DFT results

- H(ads) on Mo(110) with an existing PF3 coverage of 3.6 nm⁻², lateral cell area: 1.12 nm²: rev-vdW-DF2 nearest-neighbour H_ads–Mo_surf distance 1.94 Å